With r2SCAN, we obtain for monoclinic rubidium bismuth oxide RbBiO₂ (C2/c) an electrons per atom (filled shells, Rb 4p) of 6.0, a band centre from the valence band top (filled shells, Rb 4p) of -9.87 eV, an electrons per atom (filled shells, Bi 6s) of 1.6, a band centre from the valence band top (filled shells, Bi 6s) of -8.53 eV, an electrons per atom (filled shells, Bi 6p) of 1.6 and a band centre from the valence band top (filled shells, Bi 6p) of -2.96 eV.
Calculations on rhombohedral sodium barium gold oxide NaBa₃AuO₆ (R-3c) with r2SCAN yield an electrons per atom (filled shells, Ba 5p) of 5.9, a band centre from the valence band top (filled shells, Ba 5p) of -10.62 eV, an electrons per atom (filled shells, Au 5d) of 8.2, a band centre from the valence band top (filled shells, Au 5d) of -5.16 eV, an electrons per atom (filled shells, O 2p) of 5.2 and a band centre from the valence band top (filled shells, O 2p) of -1.43 eV.
With r2SCAN, we obtain for orthorhombic Zr-V-Mo compound ZrVMo (Imma) an electrons per atom (filled shells, Zr 4d) of 3.0, a band centre from the Fermi level (filled shells, Zr 4d) of -1.36 eV, an electrons per atom (filled shells, V 3d) of 3.8, a band centre from the Fermi level (filled shells, V 3d) of -1.23 eV, an electrons per atom (filled shells, Mo 4d) of 5.4 and a band centre from the Fermi level (filled shells, Mo 4d) of -1.92 eV.
With r2SCAN, we obtain for Ta3B2As (P63/mmc) an electrons per atom (filled shells, As 4p) of 3.6 and a band centre from the Fermi level (filled shells, As 4p) of -4.03 eV.
Calculations on Ni2AuIn (P4/mmm) with r2SCAN yield an electrons per atom (filled shells, In 5p) of 2.4 and a band centre from the Fermi level (filled shells, In 5p) of -4.25 eV.
With r2SCAN+rVV10, we obtain for orthorhombic barium gallium antimonide Ba₃GaSb₃ (Pnma) an electrons per atom (filled shells, Ba 5p) of 6.0, a band centre from the valence band top (filled shells, Ba 5p) of -13.64 eV, an electrons per atom (filled shells, Ga 4s) of 1.2, a band centre from the valence band top (filled shells, Ga 4s) of -6.53 eV, an electrons per atom (filled shells, Ga 4p) of 2.1 and an electrons per atom (filled shells, Sb 5s) of 1.7.
Calculations on triclinic C₁₈H₈BrClF₂O₃ (P-1) with r2SCAN+rVV10 yield an electrons per atom (filled shells, Br 4p) of 5.0, a band centre from the valence band top (filled shells, Br 4p) of -2.35 eV, an electrons per atom (filled shells, Cl 3p) of 5.0, a band centre from the valence band top (filled shells, Cl 3p) of -3.25 eV, an electrons per atom (filled shells, F 2p) of 5.1 and a band centre from the valence band top (filled shells, F 2p) of -6.18 eV.
With r2SCAN, we obtain for Rb2CeU3O12 (R-3m) an electrons per atom (filled shells, Rb 4p) of 6.0, a band centre from the valence band top (filled shells, Rb 4p) of -9.54 eV, an electrons per atom (filled shells, Ce 5d) of 1.3, a band centre from the valence band top (filled shells, Ce 5d) of -2.71 eV, an electrons per atom (filled shells, Ce 4f) of 0.9 and a band centre from the valence band top (filled shells, Ce 4f) of -1.26 eV.
With r2SCAN, we obtain for monoclinic Gd₄FeO₄Se₄ (C2/m) an electrons per atom (filled shells, O 2p) of 4.9, a band centre from the Fermi level (filled shells, O 2p) of -3.77 eV, an electrons per atom (filled shells, Se 4p) of 4.6 and a band centre from the Fermi level (filled shells, Se 4p) of -2.01 eV.
With r2SCAN, we obtain for hexagonal Sc-Hf-Pt-In compound ScHfPt₄In₂ (P-6m2) an electrons per atom (filled shells, In 5s) of 1.2, a band centre from the Fermi level (filled shells, In 5s) of -6.46 eV, an electrons per atom (filled shells, In 5p) of 2.3 and a band centre from the Fermi level (filled shells, In 5p) of -3.59 eV.
With r2SCAN, we obtain for rhombohedral ytterbium magnesium ruthenium oxide Yb₂MgRuO₆ (R-3) an electrons per atom (filled shells, Yb 5d) of 1.1, a band centre from the valence band top (filled shells, Yb 5d) of -4.49 eV, an electrons per atom (filled shells, Yb 4f) of 13.3, a band centre from the valence band top (filled shells, Yb 4f) of -1.32 eV, an electrons per atom (filled shells, Ru 4d) of 5.7 and a band centre from the valence band top (filled shells, Ru 4d) of -4.70 eV.
With r2SCAN, we obtain for YCrS3 (Pnma) an electrons per atom (filled shells, Y 4d) of 1.8, an electrons per atom (filled shells, Cr 3d) of 4.7, a band centre from the valence band top (filled shells, Cr 3d) of -2.60 eV, an electrons per atom (filled shells, S 3p) of 4.7 and a band centre from the valence band top (filled shells, S 3p) of -3.39 eV.
Calculations on tetragonal Cr-Ni-Rh compound CrNiRh₂ (I4/mmm) with r2SCAN yield an electrons per atom (filled shells, Cr 3d) of 4.9, a band centre from the Fermi level (filled shells, Cr 3d) of -2.17 eV, an electrons per atom (filled shells, Ni 3d) of 8.7, a band centre from the Fermi level (filled shells, Ni 3d) of -2.08 eV, an electrons per atom (filled shells, Rh 4d) of 8.3 and a band centre from the Fermi level (filled shells, Rh 4d) of -2.91 eV.
Calculations on VO(AsO4) (Cc) with r2SCAN yield an electrons per atom (filled shells, V 3d) of 2.9, a band centre from the valence band top (filled shells, V 3d) of -3.35 eV, an electrons per atom (filled shells, As 4s) of 0.5, a band centre from the valence band top (filled shells, As 4s) of -8.55 eV, an electrons per atom (filled shells, As 4p) of 1.1 and a band centre from the valence band top (filled shells, As 4p) of -4.75 eV.
With r2SCAN, we obtain for NiCr2Te4 (Fd-3m) an electrons per atom (filled shells, Ni 3d) of 8.9, a band centre from the Fermi level (filled shells, Ni 3d) of -1.54 eV, an electrons per atom (filled shells, Cr 3d) of 4.9, a band centre from the Fermi level (filled shells, Cr 3d) of -1.96 eV, an electrons per atom (filled shells, Te 5s) of 1.8 and a band centre from the Fermi level (filled shells, Te 5s) of -11.24 eV.
With r2SCAN+rVV10, we obtain for orthorhombic lithium thallium lead bromide LiTl₂PbBr₅ (Cmc2₁) an electrons per atom (filled shells, Tl 6s) of 2.0, a band centre from the valence band top (filled shells, Tl 6s) of -3.51 eV, an electrons per atom (filled shells, Tl 6p) of 0.8, an electrons per atom (filled shells, Pb 6s) of 2.0, a band centre from the valence band top (filled shells, Pb 6s) of -6.72 eV and an electrons per atom (filled shells, Pb 6p) of 1.4.
Calculations on orthorhombic tin sulfide SnS₂ (Ibam) with r2SCAN+rVV10 yield an electrons per atom (filled shells, Sn 5s) of 1.2, a band centre from the valence band top (filled shells, Sn 5s) of -7.74 eV, an electrons per atom (filled shells, Sn 5p) of 1.9, an electrons per atom (filled shells, S 3p) of 4.6 and a band centre from the valence band top (filled shells, S 3p) of -1.80 eV.
Calculations on Y2O3 (P21/m) with r2SCAN yield an electrons per atom (filled shells, Y 4d) of 1.2, a band centre from the valence band top (filled shells, Y 4d) of -2.33 eV, an electrons per atom (filled shells, O 2p) of 4.9 and a band centre from the valence band top (filled shells, O 2p) of -1.75 eV.
Calculations on tetragonal Pd-Pt-In compound Pd₄PtIn₅ (P4/mmm) with r2SCAN yield an electrons per atom (filled shells, In 5p) of 2.1 and a band centre from the Fermi level (filled shells, In 5p) of -4.07 eV.
With r2SCAN, we obtain for orthorhombic calcium platinum oxide Ca₂PtO₄ (Pbca) an electrons per atom (filled shells, Pt 5d) of 7.6, a band centre from the valence band top (filled shells, Pt 5d) of -3.83 eV, an electrons per atom (filled shells, O 2p) of 5.1 and a band centre from the valence band top (filled shells, O 2p) of -2.87 eV.
With r2SCAN, we obtain for hexagonal magnesium hafnium gallium carbide MgHf₄GaC₂ (P-6m2) an electrons per atom (filled shells, Hf 5d) of 2.9, a band centre from the Fermi level (filled shells, Hf 5d) of -2.51 eV, an electrons per atom (filled shells, Ga 4s) of 1.2, a band centre from the Fermi level (filled shells, Ga 4s) of -5.86 eV, an electrons per atom (filled shells, Ga 4p) of 2.2 and a band centre from the Fermi level (filled shells, Ga 4p) of -2.17 eV.
With r2SCAN+U, we obtain for triclinic cadmium cobalt oxide Cd₂Co₃O₈ (P-1) an electrons per atom (filled shells, Cd 4d) of 9.9, a band centre from the valence band top (filled shells, Cd 4d) of -6.63 eV, an electrons per atom (filled shells, Co 3d) of 6.9, a band centre from the valence band top (filled shells, Co 3d) of -3.45 eV, an electrons per atom (filled shells, O 2p) of 5.0 and a band centre from the valence band top (filled shells, O 2p) of -3.09 eV.
With r2SCAN, we obtain for Hf2MnPt (P4/mmm) an electrons per atom (filled shells, Hf 5d) of 3.0, a band centre from the Fermi level (filled shells, Hf 5d) of -2.90 eV, an electrons per atom (filled shells, Mn 3d) of 6.0, a band centre from the Fermi level (filled shells, Mn 3d) of -1.60 eV, an electrons per atom (filled shells, Pt 5d) of 8.9 and a band centre from the Fermi level (filled shells, Pt 5d) of -4.50 eV.
Calculations on monoclinic Ba-Mg-Zn compound BaMgZn (P2₁/c) with r2SCAN yield an electrons per atom (filled shells, Ba 5p) of 6.0, a band centre from the Fermi level (filled shells, Ba 5p) of -14.16 eV, an electrons per atom (filled shells, Zn 3d) of 10 and a band centre from the Fermi level (filled shells, Zn 3d) of -7.26 eV.
With r2SCAN, we obtain for monoclinic Fe-Rh-Ir compound Fe₆RhIr₃ (P2₁/m) an electrons per atom (filled shells, Fe 3d) of 6.5, a band centre from the Fermi level (filled shells, Fe 3d) of -3.55 eV, an electrons per atom (filled shells, Rh 4d) of 8.4, a band centre from the Fermi level (filled shells, Rh 4d) of -3.36 eV, an electrons per atom (filled shells, Ir 5d) of 8.1 and a band centre from the Fermi level (filled shells, Ir 5d) of -3.47 eV.
With r2SCAN, we obtain for La2PdGa12 (P4/nbm) an electrons per atom (filled shells, La 5d) of 2.2, a band centre from the Fermi level (filled shells, La 5d) of -2.75 eV, an electrons per atom (filled shells, La 4f) of 0.2, a band centre from the Fermi level (filled shells, La 4f) of -1.61 eV, an electrons per atom (filled shells, Pd 4d) of 9.2 and a band centre from the Fermi level (filled shells, Pd 4d) of -4.19 eV.
With r2SCAN, we obtain for La9In3C2 (P-3m1) an electrons per atom (filled shells, La 5d) of 2.1, a band centre from the Fermi level (filled shells, La 5d) of -1.55 eV, an electrons per atom (filled shells, La 4f) of 0.1, a band centre from the Fermi level (filled shells, La 4f) of -1.41 eV, an electrons per atom (filled shells, In 5s) of 1.2 and a band centre from the Fermi level (filled shells, In 5s) of -5.04 eV.
With r2SCAN, we obtain for tetragonal Ba-Co-Zn compound Ba₂CoZn₄ (I4/mmm) an electrons per atom (filled shells, Ba 5p) of 6.0, a band centre from the Fermi level (filled shells, Ba 5p) of -14.16 eV, an electrons per atom (filled shells, Co 3d) of 8.2, a band centre from the Fermi level (filled shells, Co 3d) of -1.75 eV, an electrons per atom (filled shells, Zn 3d) of 10 and a band centre from the Fermi level (filled shells, Zn 3d) of -7.10 eV.
Calculations on Ac4AlTe3 (Pm-3m) with r2SCAN+rVV10 yield an electrons per atom (filled shells, Al 3p) of 2.3, a band centre from the Fermi level (filled shells, Al 3p) of -1.02 eV, an electrons per atom (filled shells, Ac 6d) of 2.2, an electrons per atom (filled shells, Ac 5f) of 0.3, a band centre from the Fermi level (filled shells, Ac 5f) of -3.10 eV and an electrons per atom (filled shells, Te 5s) of 1.5.
Calculations on monoclinic rubidium plutonium fluoride RbPu₃F₁₀ (C2/m) with r2SCAN+U yield an electrons per atom (filled shells, F 2p) of 5.5 and a band centre from the valence band top (filled shells, F 2p) of -5.57 eV.
With r2SCAN+rVV10, we obtain for triclinic WSe₄At (P-1) an electrons per atom (filled shells, W 5d) of 4.9, a band centre from the valence band top (filled shells, W 5d) of -3.05 eV, an electrons per atom (filled shells, Se 4p) of 4.1, a band centre from the valence band top (filled shells, Se 4p) of -3.39 eV, an electrons per atom (filled shells, At 6p) of 5.2 and a band centre from the valence band top (filled shells, At 6p) of -1.23 eV.
With r2SCAN, we obtain for La2AgAu (P21/m) an electrons per atom (filled shells, La 5d) of 2.2, a band centre from the Fermi level (filled shells, La 5d) of -1.89 eV, an electrons per atom (filled shells, La 4f) of 0.1, a band centre from the Fermi level (filled shells, La 4f) of -2.01 eV, an electrons per atom (filled shells, Ag 4d) of 9.7 and a band centre from the Fermi level (filled shells, Ag 4d) of -5.24 eV.